Computed values

gas-phase reaction AuF2⁻ → AuF + F⁻ by ωB97M-V//ωB97X-D3(BJ) (remark: not checked against measurements; includes a large, rough spin-orbit shift) => dissociation energy (T = 0 K) 3.87 eV
the gas-phase dissociation SiHClI⁻ → SiHCl⁻ + I by ωB97M-V//ωB97X-D3(BJ) (remark: not checked against measurements) => dissociation energy (T = 0 K) 3.34 eV